| Formula | Space group | Theory | Remark | Result |
|---|---|---|---|---|
| LaPd2Sn2 | C2/m | MACE-MPA-0 (machine-learned potential) | - | VRH shear modulus G 12.35 GPa; Young's modulus (Voigt–Reuss–Hill average) 35.20 GPa; νH 0.425; longitudinal sound velocity vl (polycrystalline) 3.391 km/s; transverse wave speed cT in a polycrystalline solid 1.222 km/s; θD^el 144.0 K |
| Y₂S₂Te | Immm | r2SCAN0 | - | theoretical smallest direct gap 3.870 eV |
| CaCdC₄N₄S₄ | C2 | GGA-PBEsol | without LO-TO splitting | top zone-centre optical mode 2016 1/cm |
| Pb₃Zn₂Te₅ | I-4m2 | r²SCAN | - | volume per atom 38.8 Å³/atom |